Computed values

1. SrLa5 (P4/mmm): r2SCAN electron occupation of the 5d subshell per lanthanum atom 2.3, lanthanum 5d band centre (filled states only, Fermi level at zero) -0.97 eV, electron occupation of the 4f subshell per lanthanum atom 0.1, lanthanum 4f band centre (filled states only, Fermi level at zero) -0.70 eV
2. SrCuBiSb (P4/nmm): r2SCAN+rVV10 electron occupation of the 3d subshell per copper atom 9.8, copper 3d band centre (filled states only, Fermi level at zero) -3.10 eV, electron occupation of the 6s subshell per bismuth atom 1.8, bismuth 6s band centre (filled states only, Fermi level at zero) -10.55 eV, electron occupation of the 6p subshell per bismuth atom 3.6, bismuth 6p band centre (filled states only, Fermi level at zero) -2.10 eV
3. C16H11BrN2O3 (P-1): r2SCAN+rVV10 electron occupation of the 2p subshell per nitrogen atom 2.7, band center ε_2p − E_VBM of occupied N states -5.43 eV, electron occupation of the 4p subshell per bromine atom 5.0, band center ε_4p − E_VBM of occupied Br states -2.71 eV
4. TiTaMnCo (F-43m): r2SCAN electron occupation of the 3d subshell per titanium atom 2.9, titanium 3d band centre (filled states only, Fermi level at zero) -2.16 eV, electron occupation of the 5d subshell per tantalum atom 4.1, tantalum 5d band centre (filled states only, Fermi level at zero) -2.67 eV, electron occupation of the 3d subshell per manganese atom 6.0, manganese 3d band centre (filled states only, Fermi level at zero) -1.60 eV
5. Ti2Mn4Zn3C3 (C2/c): r2SCAN electron occupation of the 3d subshell per titanium atom 2.9, titanium 3d band centre (filled states only, Fermi level at zero) -2.55 eV, electron occupation of the 3d subshell per manganese atom 5.7, manganese 3d band centre (filled states only, Fermi level at zero) -2.95 eV, electron occupation of the 3d subshell per zinc atom 9.9, zinc 3d band centre (filled states only, Fermi level at zero) -7.52 eV
6. Ti8MnSi2 (Immm): r2SCAN electron occupation of the 3d subshell per titanium atom 3.0, titanium 3d band centre (filled states only, Fermi level at zero) -1.60 eV, electron occupation of the 3d subshell per manganese atom 6.0, manganese 3d band centre (filled states only, Fermi level at zero) -1.92 eV, electron occupation of the 3p subshell per silicon atom 3.3, silicon 3p band centre (filled states only, Fermi level at zero) -3.38 eV
7. Sc5HfZn6 (Cmmm): r2SCAN electron occupation of the 3d subshell per scandium atom 2.1, scandium 3d band centre (filled states only, Fermi level at zero) -1.57 eV, electron occupation of the 5d subshell per hafnium atom 3.7, hafnium 5d band centre (filled states only, Fermi level at zero) -1.78 eV, electron occupation of the 3d subshell per zinc atom 9.9, zinc 3d band centre (filled states only, Fermi level at zero) -7.24 eV
8. Y2Pd2Sn (Immm): r2SCAN electron occupation of the 5p subshell per tin atom 3.2, tin 5p band centre (filled states only, Fermi level at zero) -2.76 eV
9. Ca6Pb2NCl (Fm-3m): r2SCAN+rVV10 electron occupation of the 3p subshell per chlorine atom 5.7, band center ε_3p − E_VBM of occupied Cl states -7.79 eV
10. BiInS3 (Pnma): r2SCAN+rVV10 electron occupation of the 6s subshell per bismuth atom 1.9, band center ε_6s − E_VBM of occupied Bi states -9.82 eV, electron occupation of the 6p subshell per bismuth atom 2.2, electron occupation of the 5s subshell per indium atom 0.9, band center ε_5s − E_VBM of occupied In states -5.75 eV, electron occupation of the 5p subshell per indium atom 1.6
11. Ca2Pt3Si (R-3m): r2SCAN electron occupation of the 5d subshell per platinum atom 9.2, platinum 5d band centre (filled states only, Fermi level at zero) -3.76 eV, electron occupation of the 3p subshell per silicon atom 3.2, silicon 3p band centre (filled states only, Fermi level at zero) -4.14 eV
12. RaZr(AsO4)2 (C2/m): r2SCAN electron occupation of the 4d subshell per zirconium atom 1.7, band center ε_4d − E_VBM of occupied Zr states -3.25 eV, electron occupation of the 4s subshell per arsenic atom 0.5, band center ε_4s − E_VBM of occupied As states -7.89 eV, electron occupation of the 4p subshell per arsenic atom 1.2, band center ε_4p − E_VBM of occupied As states -4.27 eV
13. La3Au3In8 (C2/m): r2SCAN electron occupation of the 5d subshell per lanthanum atom 2.2, lanthanum 5d band centre (filled states only, Fermi level at zero) -2.28 eV, electron occupation of the 4f subshell per lanthanum atom 0.2, lanthanum 4f band centre (filled states only, Fermi level at zero) -1.58 eV, electron occupation of the 5d subshell per gold atom 9.6, gold 5d band centre (filled states only, Fermi level at zero) -4.90 eV
14. RbKGeSe2S (C2/m): r2SCAN+rVV10 electron occupation of the 4p subshell per germanium atom 2.3, electron occupation of the 4p subshell per selenium atom 4.7, band center ε_4p − E_VBM of occupied Se states -1.56 eV, electron occupation of the 3p subshell per sulfur atom 4.9, band center ε_3p − E_VBM of occupied S states -1.49 eV
15. Ti4NiN2 (Cmcm): r2SCAN electron occupation of the 3d subshell per titanium atom 2.7, titanium 3d band centre (filled states only, Fermi level at zero) -2.47 eV, electron occupation of the 3d subshell per nickel atom 8.8, nickel 3d band centre (filled states only, Fermi level at zero) -2.63 eV, electron occupation of the 2p subshell per nitrogen atom 4.2, nitrogen 2p band centre (filled states only, Fermi level at zero) -5.25 eV
16. Ag6Au2Ga (C2/m): r2SCAN electron occupation of the 4p subshell per gallium atom 2.5, gallium 4p band centre (filled states only, Fermi level at zero) -4.03 eV
17. BaPd2Bi2 (P4/nmm): r2SCAN+rVV10 electron occupation of the 5p subshell per barium atom 6.0, barium 5p band centre (filled states only, Fermi level at zero) -13.66 eV, electron occupation of the 4d subshell per palladium atom 9.4, palladium 4d band centre (filled states only, Fermi level at zero) -2.92 eV, electron occupation of the 6s subshell per bismuth atom 1.8, bismuth 6s band centre (filled states only, Fermi level at zero) -11.10 eV
18. CaGa2SiO6 (C2/c): r2SCAN electron occupation of the 2p subshell per oxygen atom 5.1, band center ε_2p − E_VBM of occupied O states -2.41 eV
19. Zr2CuAs (P21/m): r2SCAN electron occupation of the 4d subshell per zirconium atom 3.2, zirconium 4d band centre (filled states only, Fermi level at zero) -1.91 eV, electron occupation of the 3d subshell per copper atom 9.6, copper 3d band centre (filled states only, Fermi level at zero) -3.59 eV, electron occupation of the 4s subshell per arsenic atom 1.5, arsenic 4s band centre (filled states only, Fermi level at zero) -12.08 eV
20. SrCa7Mn8O21 (P1): r2SCAN+U electron occupation of the 3d subshell per manganese atom 4.9, manganese 3d band centre (filled states only, Fermi level at zero) -4.39 eV, electron occupation of the 2p subshell per oxygen atom 5.2, oxygen 2p band centre (filled states only, Fermi level at zero) -3.55 eV
21. Sc5Zn24 (I-43m): r2SCAN electron occupation of the 3d subshell per scandium atom 2.4, scandium 3d band centre (filled states only, Fermi level at zero) -1.83 eV, electron occupation of the 3d subshell per zinc atom 10, zinc 3d band centre (filled states only, Fermi level at zero) -7.59 eV
22. Ti4MnRh (P4/mmm): r2SCAN electron occupation of the 3d subshell per titanium atom 2.9, titanium 3d band centre (filled states only, Fermi level at zero) -1.45 eV, electron occupation of the 3d subshell per manganese atom 5.9, manganese 3d band centre (filled states only, Fermi level at zero) -1.85 eV, electron occupation of the 4d subshell per rhodium atom 8.3, rhodium 4d band centre (filled states only, Fermi level at zero) -3.40 eV
23. CuAgIn (Pnma): r2SCAN electron occupation of the 3d subshell per copper atom 9.8, copper 3d band centre (filled states only, Fermi level at zero) -3.33 eV, electron occupation of the 4d subshell per silver atom 9.8, silver 4d band centre (filled states only, Fermi level at zero) -5.44 eV, electron occupation of the 5s subshell per indium atom 1.3, indium 5s band centre (filled states only, Fermi level at zero) -6.16 eV
24. La3Pd5Al6 (Pmmn): r2SCAN electron occupation of the 5d subshell per lanthanum atom 2.2, lanthanum 5d band centre (filled states only, Fermi level at zero) -2.56 eV, electron occupation of the 4f subshell per lanthanum atom 0.2, lanthanum 4f band centre (filled states only, Fermi level at zero) -1.96 eV, electron occupation of the 4d subshell per palladium atom 9.3, palladium 4d band centre (filled states only, Fermi level at zero) -3.59 eV